Compound  Space group  Method  Remark  Calculated E_onset − Eg [eV]  Lowest photon energy with direct absorption coefficient α_dir ≥ 10 μm⁻¹ [eV]  Absorption coefficient at 589 nm from direct transitions [per μm]  Ideal PCE at 0.5 μm absorber thickness (direct transitions only) [%]
copper manganese arsenide  Pnma  r2SCAN shifted to the HSE06 gap  -  0.27  1.06  61  7.3
Ca1 Cl8 Na2 Pu1  P2/m  r2SCAN+rVV10 shifted to the HSE06 gap  -  0.21  4.53  0.30  17.1
Ba1 N3 W1  C2/m  r2SCAN shifted to the HSE06 gap  -  0.06  2.42  1.8  19.9
CsSmZnTe3  Cmcm  r2SCAN+rVV10 shifted to the HSE06 gap  4f levels left out  0.16  2.74  0.061  16.9
Cu1 La1 S1 Sr1 Te2  Cmcm  r2SCAN+rVV10 shifted to the HSE06 gap  -  0.67  2.83  2.4  14.5
Np2 Pa1 Rb2 Se6  C2/m  r2SCAN+rVV10 shifted to the HSE06 gap  -  0.19  2.53  6.3  19.2
Br1 Cl3 H2 U2  P3m1  r2SCAN+rVV10 shifted to the HSE06 gap  -  0.01  2.92  0.00  14.6
Y12Ge5S28  P1  r2SCAN shifted to the HSE06 gap  -  0.18  3.71  0.75  17.2